DFT results

TiSi2O6 [C2/c, No. 15] by HSE06 → computed Eg 5.23 eV
AgAlSeS [Cc] by HSE06 → computed Eg 2.68 eV
Sc2RuPd [P4/mmm] by HSE06 → computed Eg 0.00 eV
Cu16Fe8GeSi7Se32 [C2, No. 5] by HSE06 → computed Eg 1.82 eV